DFT results

With rev-vdW-DF2//r2SCAN+rVV10, we obtain for the reaction CoCp(CO)2 → C7H4CoO2* + H* (by C-H scission; CoCp(CO)2 = dicarbonyl(cyclopentadienyl)cobalt) on Cu<sub>2</sub>O(100) surface bearing 5.6 bridging OH groups per nm², representing the native oxide of copper (1.43 nm² cell) (remark: r2SCAN+rVV10 missed its lab check on barriers) an energy barrier with respect to the adsorbed state of 1.34 eV and an apparent barrier (transition state vs. separated reactants) of 0.69 eV.
Calculations on the gas-phase ion-pair formation e⁻ + SiCl2(AsH3) → SiCl2⁻ + AsH3⁺ + e⁻ with B2GP-PLYP-D3(BJ)//ωB97X-D3(BJ) (remark: not checked against measurements) yield a reaction threshold energy from thermochemistry at 0 K of 8.74 eV.
With HSE06 hybrid DFT, we obtain for a vacancy of O next to a vacancy of O in monoclinic HfO2 [P21/c] (charge +1, spin 1/2, on the O site with 4 Hf at a mean 2.20 Å and the O site with 3 Hf at a mean 2.08 Å, about C1 symmetry, nucleus: Hf with 5 O at 2.03 to 2.23 Å, 3.43 Å from the atom with the most spin) an integrated spin magnetization in the atom's Voronoi volume of 0.201 electrons, a spin-up minus spin-down p occupation in the atom's PAW sphere of 0.005 electrons and a N<sub>d</sub>↑ − N<sub>d</sub>↓ in the atom's PAW sphere of 0.094 electrons.
Calculations on lutetium-doped wurtzite AlN (4.17% of cation sites) (stress-free, one quasi-random Al46Lu2N48 cell, uniform polarization reversal through the layered hexagonal structure) with DFT (PBEsol) (remark: not checked against measurements) yield a polarisation switching barrier of 183.8 meV per formula unit, an energy difference between the reversed and initial states at fixed dopant positions of 0.0 meV per formula unit and a c-axis spontaneous polarization, half the polarization change on switching of 130.9 μC/cm².